Simulation summary

r²SCAN+rVV10 + SOC run on phosphorus atom replacing selenium in a free-standing 1T-ZrSe2 monolayer (remark: a shallow level, mostly set by the cell's size; depends on the cell's size; one charge is never the lowest in HSE06 (negative U); such values missed their lab check) finished: E(-1/0) - E_VBM = 0.16 eV, E_CBM - E(-1/0) = 0.53 eV, ε(0/-1) vs. vacuum = -5.67 eV
r2SCAN run on InGaZnO4 (amorphous, quench rate = 270 K/ps), O atom (bonded to 1 In, 2 Ga and 1 Zn; to 2 In and 1 Ga without the defect; 2.57 Å from the defect) at an O vacancy holding one H (charge -1; as H on metal; the missing O was bonded to 2 In and 1 Ga; nearest metals Zn at 1.5 Å, In at 1.9 Å, Zn at 2.1 Å, Zn at 2.6 Å and Ga at 3.0 Å) (remark: such values missed their lab check; a learned potential made the glass; metals trap two of the electrons, and in HSE06 such forms are almost never as stable as charge +1; includes a lasting rearrangement of the glass) finished: NQCC C_Q for ¹⁷O = -1.77 MHz, electric field gradient asymmetry parameter = 0.80
r2SCAN run on interstitial O at the asymmetric 53° grain boundary (12 -10 -2 3)/(-4 -6 10 13) in hcp Ru, site ranked 1 of 161 from the most stable by a learned potential, 0.77 solute atoms per nm² finished: d_min(O-Ru) = 1.99 Å, net Bader charge of the O solute atom = -0.97 e, volume of the O solute's Voronoi cell = 11.4 Å³
rev-vdW-DF2 run on CH2CHCH2/Ir(211), 1.09 nm² cell finished: E_f per adsorbate at 0.9 nm⁻² (average, referenced to CH4(g) and H2(g)) = 0.79 eV, E_f per adsorbate at 1.8 nm⁻² (average, referenced to CH4(g) and H2(g)) = 0.84 eV, E_f per adsorbate at 2.7 nm⁻² (average, referenced to CH4(g) and H2(g)) = 0.95 eV, E_f per adsorbate at 3.7 nm⁻² (average, referenced to CH4(g) and H2(g)) = 1.28 eV, E_f per adsorbate at 4.6 nm⁻² (average, referenced to CH4(g) and H2(g)) = 1.66 eV, E_f per adsorbate at 5.5 nm⁻² (average, referenced to CH4(g) and H2(g)) = 1.97 eV
transition-state theory on HSE06-D3(BJ)//r²SCAN+rVV10 run on AlN(0001) with 3/4 ML NH2 and 1/4 ML NH3 on the top-layer Al atoms, bis(acetylacetonato)dioxomolybdenum adsorbed, 1.00 nm² cell (remark: not checked against measurements; crowded by its periodic images; the polar slab has an unscreened field) finished: Arrhenius activation energy Ea,des for desorption of the intact molecule, T = 250 °C = 0.99 eV, log10[k_des,mol (s⁻¹)] at 150 °C = 7.3, log10[k_des,mol (s⁻¹)] at 250 °C = 9.6, log10[k_des,mol (s⁻¹)] at 350 °C = 11.1, log10[k_des,mol (s⁻¹)] at 450 °C = 12.2
r²SCAN+rVV10 run on BF3 adsorbed on bare Si0.5Ge0.5(100), with buckled dimers (p(2×2)), coverage 0.82 per nm², intact (remark: one random arrangement of the alloy; at best metastable, as a reacted form is lower in r2SCAN+rVV10) finished: q_ads (Bader, net) = -0.08 e, adsorbate-induced shift of the vacuum level = 0.08 eV
PBE0-D3(BJ)//ωB97M-V run on gas-phase reaction Ir(acac)(cod) + H2 → IrH(cod) + Hacac, acac: acetylacetonato, cod: 1,5-cyclooctadiene (remark: not checked against measurements; the saddle lies below the separated products; oxidative addition wasn't searched) finished: single-step enthalpy barrier at 298 K from separated reactants = 100.3 kJ/mol
LDA run on tetragonal P42/nmc HfO2 with Sc and Ta substituting 6.25% and 6.25% of the cations, respectively, stress-free, one quasi-random Hf28Sc2Ta2O64 cell (remark: not checked against measurements; the cell is held, and may deform if free) finished: average high-frequency dielectric constant ε∞ = 5.27
harmonic transition-state theory on rev-vdW-DF2 run on reaction TiI4* + SiI3* → TiI3* + SiI4* on Si-terminated TiSi(210) (axes b < c < a) (remark: this method missed its lab check on barriers; an adsorbate has partly split; close to its periodic image, so may depend on the cell's size; a lower path, on which other bonds change too, may exist; a much lower path may exist) finished: log10 of the forward rate coefficient in s⁻¹ per surface site at 200 °C, for unit coverages of the reactants = -14.5, log10 of the forward rate coefficient in s⁻¹ per surface site at 300 °C, for unit coverages of the reactants = -9.9, log10 of the forward rate coefficient in s⁻¹ per surface site at 400 °C, for unit coverages of the reactants = -6.6, log10(k_rev/s⁻¹) at 300 °C, per site at unit coverages = -9.4
HISS run on V_O + H near the interface of a-SiO2 on a-InGaZnO4, 1.3 Å into the amorphous InGaZnO4 from interface 1 (remark: one site in one model; shallow levels aren't counted; the passivant doesn't stay bonded at the defect; includes a wider rearrangement of the stack) finished: stable defect charge at EF − EV = 0, with EV that of a-InGaZnO4 = 3 e, equilibrium charge state at EF = EC in a-InGaZnO4 = 1 e
r²SCAN-D4//ωB97X-D3(BJ) run on oxidative addition reaction Rh(CH2CHCH2)(CO)2 + Si2H6 → Rh(CH2CHCH2)(SiH3)2(CO)2 in the gas phase (remark: the same calculation in ωB97M-V missed its lab check on transition metals' reaction enthalpies) finished: enthalpy of reaction at 298 K = -60.7 kJ/mol
HSE06 on r²SCAN geometries run on amorphous mixed oxide of indium, gallium and zinc in the atomic proportions 1:3:6, Zn atom (neighbours O at 1.94, 1.96, 1.99 and 2.03 Å; H at 1.81 Å; nearest metal Zn at 2.84 Å; 1.81 Å from the defect) at interstitial H (charge 0; as H on metal; nearest metals Zn at 1.8 Å, Zn at 2.4 Å, Ga at 2.7 Å, Ga at 2.8 Å and In at 3.3 Å) (remark: a learned potential made the glass; the structure isn't a minimum in HSE06; this form is never the stable one in HSE06) finished: s contribution to the local spin moment in the PAW sphere = -0.010 electrons, α minus β p-electron population in the atom's PAW sphere = 0.003 electrons, on-site d spin population (PAW sphere) = 0.060 electrons